compound  case  method  remark  result
amorphous In-Ga-Zn oxide (In:Ga:Zn = 2:1:1)  Zn atom (neighbours O at 1.91, 2.02, 2.02 and 2.08 Å; nearest metal In at 3.10 Å; 2.41 Å from the defect) at interstitial H (charge +1; as a hydroxyl; nearest metals Zn at 2.4 Å, In at 2.6 Å, Zn at 2.6 Å, Ga at 2.7 Å and In at 2.8 Å)  HSE06 on r²SCAN geometries  such values missed their lab check; a learned potential made the glass; includes a lasting rearrangement of the glass  ⁶⁷Zn C_Q 21.9 MHz; EFG tensor asymmetry 0.56
amorphous indium zinc oxide with an atomic In:Zn ratio of 5:1  Zn atom (neighbours O at 1.96, 2.02 and 2.08 Å; H at 1.68 Å; nearest metal Zn at 2.79 Å; 1.68 Å from the defect) at an O vacancy holding one H (charge +1; as H on metal; the missing O was bonded to 4 In and 1 Zn; nearest metals Zn at 1.9 Å, In at 2.4 Å, In at 2.6 Å, In at 2.8 Å and In at 2.8 Å)  HSE06 on r²SCAN geometries  such values missed their lab check; a learned potential made the glass  ⁶⁷Zn C_Q 21.0 MHz; EFG tensor asymmetry 0.53
In-Ga-Zn oxide (amorphous, 1:3:2 metal atomic ratio)  Zn atom (bonded to 4 O at 1.93 to 2.04 Å), quenched, defect-free, sample ID 1  LAK on r²SCAN geometries  such values missed their lab check; a learned potential made the glass  ⁶⁷Zn C_Q 32.5 MHz
non-crystalline InGaZnO4 formed by cooling at 270 kelvin per picosecond  Zn atom (bonded to 4 O at 1.89 to 2.09 Å), quenched, defect-free, sample ID 1  HSE06 on r²SCAN geometries  such values missed their lab check; a learned potential made the glass  ⁶⁷Zn C_Q -27.6 MHz
In-Ga-Zn oxide (amorphous, 1:1:4 metal atomic ratio)  Zn atom (neighbours O at 1.90, 1.92, 1.99 and 2.13 Å; nearest metal Zn at 2.83 Å; 2.36 Å from the defect) at interstitial H (charge +1; as a hydroxyl; nearest metals Zn at 2.3 Å, Zn at 2.4 Å, Zn at 2.4 Å, Zn at 2.6 Å and Zn at 2.7 Å)  LAK on r²SCAN geometries  such values missed their lab check; a learned potential made the glass; includes a lasting rearrangement of the glass; the sign means little, as η is near 1  ⁶⁷Zn C_Q 27.4 MHz; EFG tensor asymmetry 0.92
amorphous indium zinc oxide with an atomic In:Zn ratio of 1:5  Zn atom (bonded to 4 O; 3.53 Å from the defect) at interstitial H (charge +1; as a hydroxyl; nearest metals Zn at 2.5 Å, Zn at 2.5 Å, Zn at 2.6 Å, Zn at 2.7 Å and Zn at 2.8 Å)  r²SCAN  such values missed their lab check; a learned potential made the glass; includes a lasting rearrangement of the glass  ⁶⁷Zn C_Q 29.3 MHz; EFG tensor asymmetry 0.50
In-Ga-Zn oxide (amorphous, 1:3:6 metal atomic ratio)  Zn atom (bonded to 4 O; 2.89 Å from the defect) at interstitial H (charge -1; as H on metal; nearest metals Ga at 1.6 Å, In at 2.4 Å, Zn at 2.9 Å, Ga at 2.9 Å and Ga at 3.0 Å)  LAK on r²SCAN geometries  such values missed their lab check; a learned potential made the glass; usually not the lowest form at this charge  ⁶⁷Zn C_Q -14.1 MHz
amorphous indium zinc oxide with an atomic In:Zn ratio of 1:3  Zn atom (bonded to 4 O; 3.63 Å from the defect) at an O vacancy holding two H (charge +2; as one H on metal and a hydroxyl; the missing O was bonded to 1 In and 3 Zn; nearest metals Zn at 2.0 Å, Zn at 2.3 Å, Zn at 2.4 Å, In at 2.4 Å and Zn at 3.2 Å)  LAK on r²SCAN geometries  such values missed their lab check; a learned potential made the glass  ⁶⁷Zn C_Q -17.8 MHz